DFT results

We ran DFT-HSE06 on Hf substituting for V in V4Cr3Ir (P4/mmm) (1 in 16) (remark: doubtful: it includes the strain energy of another functional's geometry) and found that its substitution energy is 1.29 eV.
We ran DFT-PBEsol on neutral Vac_{Ag} in Ag2 F6 Ir1 (P-31m, #162) (27-atom cell) and found that its density of states within about 0.4 eV of the Fermi level is 0.558 states/eV per atom, its spin polarisation near the Fermi level is -63.10 %, its net spin moment of the cell is 4 μB and its largest spin moment on one atom is 0.661 μB.
We ran DFT-r2SCAN on BaSr2Au6 (P6/mmm) and found that its energy of formation is -0.80 eV/atom.
When a (11-20) slab of Al2 Cu4 Ni1 (R3m, #160) (5.3 Å film) is calculated with EV93, the work function is 3.72 eV.
We ran DFT-r2SCAN on Hf substituting for Nb (site 1 of 2) in TaNb2WCo12 (P3m1) (1 in 6) and found that its lattice constant a is 5.107 Å, its lattice constant c is 8.212 Å, its mean distance from the doped site to its 12 nearest neighbours is 2.600 Å and its change in volume per atom is 0.445 %.
When a (010) slab of P1 Sc1 Zr2 (Cmcm, #63) (10.4 Å film) is calculated with MS-PBEl, the density of states within about 0.2 eV of the Fermi level is 1.052 states/eV per atom.
We ran DFT-PBEsol on Ga1 In1 S1 Se1 (Pmn21, #31) and found that its mean electron mass is 0.21 m_e.
We ran DFT-HSE06 on Si substituting for Sb in SnSbTe3 (P21/m) (1 in 8) (remark: doubtful: it includes the strain energy of another functional's geometry) and found that its substitution energy is 0.67 eV.
When I_{Cl} in ordered ZrBr1.5Cl1.5 (P-62m, #189) (1 in 9) is calculated with HSE06+D3(BJ) (remark: doubtful: the cells may differ in a second way, such as a distortion that only some of them made, so their differences needn't come from the stated change), the computed widest gap near the Fermi level is 1.302 eV and the computed gap between filled and empty levels is 1.013 eV.
When a (110) slab of Al5 Co1 Ni2 Ru2 (P4mm, #99) (4.2 Å film) is calculated with DFT-HSE06 (remark: doubtful: it includes the strain energy of another functional's geometry), the surface energy is 2.34 J/m2.
We ran DFT-PBEsol on Ir8Pt (I4/mmm) and found that its bulk modulus is 374 GPa.
When Zr substituting for V in VPd3 (Pm-3m) (1 in 8) is calculated with DFT-HSE06 (remark: not the ground state; doubtful: the run may have ended in a false, metastable or unconverged electronic or spin state), the density of states within about 0.4 eV of the Fermi level is 0.452 states/eV per atom, the spin polarisation near the Fermi level is 46.35 %, the net spin moment of the cell is 12.01 μB and the largest spin moment on one atom is 2.036 μB.
When Mg3 Se4 Sn1 (I-42m, #121) is calculated with PET-MAD-S 1.6 (machine-learned potential) (remark: without LO-TO splitting), the top optical phonon is 287 cm-1.
We ran DFT-r2SCAN on a (100) slab of Mg2 Sc1 Sn3 (Cmmm, #65) (4.5 Å film) and found that its work function is 3.79 eV.
When a sheet of SnGeBi4Te8 is calculated with optB88-vdW, the ionization energy is 5.11 eV.
We ran B1WC on Cd_{Hg} in Hg1 Mg2 S3 (Fdd2, #43) (12.5% Cd) and found that its computed widest gap near the Fermi level is 2.763 eV and its computed gap between filled and empty levels is 2.763 eV.